Calculated properties

1. β-phase Si3N4(0001) bearing NH2 and NH at 6.0 and 6.0 per nm², after addition of HCl at 2.7 per nm², one impact of a neutral 25 eV Ar atom, incident along the normal, on a line that passes 1.67 Å from Cl 1.9 Å above the top and 1.51 Å from H 0.5 Å above the top, slab at 0 K, depths below the host's highest atom, negative above it: r2SCAN molecular dynamics (remark: one trajectory, not a mean) projectile depth position (t = 201.1 fs) -2.65 Å
2. bromine-terminated silicon (100) in the 2×1 reconstruction (one Br at each end of every dimer), one impact of a neutral 25 eV Xe atom, perpendicular incidence, target point 0.1 Å from the highest Si, line 0.77 Å from Br lying 2.1 Å above the top and 0.10 Å from Si lying at the top, substrate at 0 K, depth zero at the host's highest atom and negative above it: r2SCAN molecular dynamics (remark: one trajectory, not a mean) projectile depth position (t = 66.7 fs) -3.15 Å, projectile depth position (t = 94.6 fs) -2.68 Å, projectile depth position (t = 219.3 fs) -1.54 Å, projectile depth position (t = 345.3 fs) -2.01 Å, projectile depth position (t = 513.3 fs) -3.77 Å, projectile depth position (t = 633.3 fs) -5.47 Å
3. adsorbate-free amorphous InGaZnO4, one impact of a neutral 35 eV Ar atom, normally incident, aimed 0.86 Å from O at depth 2.0 Å and 1.02 Å from Zn at depth 2.0 Å, substrate temperature 0 K, depths relative to the highest substrate atom, negative above it: r2SCAN molecular dynamics (remark: one trajectory, not a mean; a learned potential made the glass) projectile depth position (t = 1 fs) -1.72 Å, projectile depth position (t = 6 fs) -1.07 Å, projectile depth position (t = 11 fs) -0.42 Å, projectile depth position (t = 16.1 fs) 0.23 Å, projectile depth position (t = 21.7 fs) 0.86 Å, projectile depth position (t = 24.7 fs) 1.09 Å
4. bare Mo(110), one impact of a neutral 35 eV Ar atom, incident along the normal, aimed at a point 0.1 Å from the middle of the widest gap between the top atoms, on a line that passes 1.56 Å from Mo at the top and 1.72 Å from Mo at the top, slab at 0 K, depths below the host's highest atom, negative above it: r2SCAN molecular dynamics (remark: one trajectory, not a mean) projectile depth position (t = 1 fs) -3.92 Å, projectile depth position (t = 6 fs) -3.27 Å, projectile depth position (t = 11 fs) -2.62 Å, projectile depth position (t = 16.1 fs) -1.97 Å, projectile depth position (t = 21.3 fs) -1.32 Å, projectile depth position (t = 27.1 fs) -0.69 Å
5. bare Si0.5Ge0.5(100), with buckled dimers (p(2×2)), one impact of a neutral 50 eV Ar atom, incident at 30° from the normal, on a line that passes 1.60 Å from Ge 1.5 Å below the top and 0.75 Å from Ge 2.9 Å below the top, slab at 0 K, depths below the host's highest atom, negative above it: r2SCAN molecular dynamics (remark: one trajectory, not a mean) projectile depth position (t = 0.8 fs) -2.12 Å, projectile depth position (t = 5 fs) -1.56 Å, projectile depth position (t = 9.2 fs) -0.99 Å, projectile depth position (t = 13.4 fs) -0.43 Å, projectile depth position (t = 17.7 fs) 0.13 Å, projectile depth position (t = 22 fs) 0.68 Å
6. bare W(100) slab, one impact of a neutral 15 eV He atom, normal incidence, impact parameters 1.18 Å to top-layer W and 1.37 Å to W at depth 1.5 Å, slab at 0 K, depth measured from the topmost host atom, positive inward: r2SCAN molecular dynamics (remark: one trajectory, not a mean) projectile depth position (t = 436.4 fs) 1.99 Å
7. bare Cu(111), one impact of a neutral 25 eV F atom, incident along the normal, on a line that passes 0.71 Å from Cu at the top and 1.90 Å from Cu at the top, slab at 0 K, depths below the host's highest atom, negative above it: r2SCAN molecular dynamics (remark: one trajectory, not a mean) projectile depth position (t = 0.5 fs) -2.76 Å, projectile depth position (t = 4.3 fs) -2.13 Å, projectile depth position (t = 8 fs) -1.50 Å, projectile depth position (t = 12.1 fs) -0.89 Å, projectile depth position (t = 12.8 fs) -0.81 Å, projectile depth position (t = 17.7 fs) -0.57 Å
8. fluorinated monoclinic HfO2(-111) surface with 18.3 F atoms per nm², one impact of a neutral 25 eV Ar atom, 75° off-normal incidence, trajectory 0.66 Å from F sitting 1.8 Å above the top and 1.29 Å from F sitting 1.0 Å above the top, 0 K substrate, depths referenced to the uppermost host atom, positive downward, negative above it: r2SCAN molecular dynamics (remark: one trajectory, not a mean) projectile depth position (t = 1.2 fs) -4.67 Å, projectile depth position (t = 7.1 fs) -4.50 Å, projectile depth position (t = 13 fs) -4.33 Å, projectile depth position (t = 18.9 fs) -4.17 Å, projectile depth position (t = 24.9 fs) -4.02 Å, projectile depth position (t = 30.8 fs) -3.87 Å
9. low-quartz SiO2(0001) with 9.7 geminal silanols per square nanometre, in which 9.7 OH per square nanometre have been exchanged for F, one impact of a neutral 50 eV Ar atom, along the normal, straight-in line passing 1.19 Å from F (z = +1.3 Å) and 1.39 Å from Si (z = 0), z from the top, slab at 0 K, depth convention positive below the host's highest atom: r2SCAN molecular dynamics (remark: one trajectory, not a mean) projectile depth position (t = 0.8 fs) -4.33 Å, projectile depth position (t = 5 fs) -3.68 Å, projectile depth position (t = 9.2 fs) -3.03 Å, projectile depth position (t = 13.5 fs) -2.38 Å, projectile depth position (t = 18.2 fs) -1.75 Å, projectile depth position (t = 23.2 fs) -1.13 Å